| Formula | System | Method | Remark | Result |
|---|---|---|---|---|
| SiO<sub>2</sub> on (110)-oriented Si | Si atom (bonded to 3 O at 1.61 to 1.64 Å and 1 Si at 2.31 Å; 1.5 Å from the defect's centre; 2.1 Å into the amorphous SiO2 from the interface) at an O vacancy (charge 0; 2.5 Å into the amorphous SiO2 from the interface) in a stack | PBEsol ΔSCF on HSE06 geometries | atoms' shifts narrowly missed their lab check; one small model of the interface; the frozen core made Si's shifts 12% too large in test molecules | core-level Si 2p binding-energy shift (relative to the same atom without the defect) -0.74 eV; initial-state part of the Si 2p shift (relative to the same atom without the defect) -0.35 eV; final-state (screening) part of the Si 2p shift (relative to the same atom without the defect) -0.39 eV |
| Si<sub>3</sub>N<sub>4</sub> on (001)-oriented Si | Si atom (bonded to 1 N at 1.87 Å and 3 Si at 2.35 to 2.43 Å; 1.9 Å from the defect's centre; 2.3 Å into the Si from the interface) at an N dangling bond (backed by two Si) (charge +1; 0.7 Å into the Si from the interface) in a stack | HSE06 ΔSCF | atoms' shifts narrowly missed their lab check; one small model of the interface; the frozen core made Si's shifts 12% too large in test molecules | core-level Si 2p binding-energy shift (relative to the same atom without the defect) 1.55 eV |
| nitrided 4H-SiC/SiO<sub>2</sub> stack with (0001) and (000-1) interfaces | Si atom (bonded to 3 O at 1.64 to 1.65 Å and 1 Si at 2.53 Å; 1.3 Å from the defect's centre; 5.8 Å into the amorphous SiO2 from the interface at the C face (000-1) of 4H-SiC) at an O vacancy (charge 0; 5.4 Å into the amorphous SiO2 from the interface at the Si face (0001) of 4H-SiC) in a stack | r2SCAN ΔSCF on HSE06 geometries | atoms' shifts narrowly missed their lab check; one small model of the interface; the frozen core made Si's shifts 12% too large in test molecules; includes this model's interface dipole | core-level Si 2p binding-energy shift (relative to the mean line inside the 4H-SiC without the defect) 2.10 eV |
| c-silicon | Sb-F pair (Sb<sub>Si</sub>–F<sub>i</sub>), charge 0, atom: Si with 1 F at 1.76 Å, 3 Si at 2.36 Å and 1 Sb at 2.71 Å, 1.8 Å from the defect | HSE06 ΔSCF on r2SCAN geometries | such values missed their lab check; one k-point can split like atoms by about 0.3 eV; the frozen core may make Si's shifts 10 to 20% too large | core-level Si 2p binding-energy shift (relative to the perfect crystal) 0.59 eV |
| 4H-silicon carbide | Zr incorporated on the Si sublattice (Zr<sub>Si</sub>), 4H polytype, charge 0, on the Si site with 4 C at 1.88 to 1.89 Å, atom: Si with 4 C at 1.88 to 1.93 Å, 4.9 Å from the defect | HSE06 ΔSCF on r2SCAN geometries | such values missed their lab check; the frozen core may make Si's shifts 10 to 20% too large | core-level Si 2p binding-energy shift (relative to the same site in the perfect crystal) 0.15 eV; core-level Si 2p binding-energy shift (relative to the mean over Si's sites in the perfect crystal) 0.13 eV |
| amorphous La<sub>2</sub>O<sub>3</sub>/amorphous SiO<sub>2</sub> heterostructure | Si atom (bonded to 4 O at 1.59 to 1.63 Å; 2.1 Å into the amorphous SiO2 from the interface) in a stack | HSE06 ΔSCF | atoms' shifts narrowly missed their lab check; one small model of the interface; the frozen core made Si's shifts 12% too large in test molecules | core-level Si 2p binding-energy shift (relative to the mean line inside the amorphous SiO2) -0.41 eV |
| SiO2 on relaxed Si0.75Ge0.25(001) | mean line of the regular Si atoms inside the amorphous SiO2 in a stack | HSE06 ΔSCF | one small model of the interface; the alloy is an ordered stand-in; the frozen core made Si's shifts 12% too large in test molecules; includes this model's interface dipole | core-level Si 2p binding-energy shift (relative to the mean line inside the Si0.75Ge0.25) 4.23 eV |
| Si<sub>4</sub>O<sub>5</sub>N<sub>2</sub> on (001)-oriented Si | Si atom (bonded to 2 O at 1.65 to 1.68 Å and 2 Si at 2.42 to 2.61 Å; 2.5 Å from the defect's centre; 0.1 Å into the Si from the interface) at a Si vacancy (charge -1; spin moment 1 μB; 1.8 Å into the Si from the interface) in a stack | PBEsol ΔSCF on HSE06 geometries | atoms' shifts narrowly missed their lab check; one small model of the interface; the mean of any spin-split line; the frozen core made Si's shifts 12% too large in test molecules | core-level Si 2p binding-energy shift (relative to the same atom without the defect) 0.18 eV |